| formula | case | method | remark | BE(Al 2p3/2) relative to E_vac of the surface prior to adsorption (single-line experimental calibration) [eV] |
|---|---|---|---|---|
| hydroxylated α-Al2O3(0001) slab carrying 15.3 bridging OH groups per square nanometer of surface | Al atom (bonded to 3 C, and to O of the surface) of intact adsorbed AlMe3, coverage 0.73 per nm² | r2SCAN ΔSCF on r2SCAN+rVV10 geometries | its lab check passed, but had no case like this; its calibration, in a metal, may not carry over | 76.88 |